Compound	Space group	Functional	Remark	Result
Sc2GeSe4	No. 12	HSE06	-	theoretical band gap 1.06 eV
Co4Ni3Ag	No. 115	MACE-MPA-0 (machine-learned potential)	without LO-TO splitting	top zone-centre optical mode 245 cm^-1